Calculated properties

CeCsO2 [P4/mmm] (+2% [001] uniaxial strain) was studied in DFT (LDA), where its mean strain normal to the load axis equals -0.191 %.

CuSr2O2I2 [I4/mmm] (-0.8% [110] uniaxial strain) was studied in PBE+D3(BJ), where its mean strain normal to the load axis equals 0.259 %.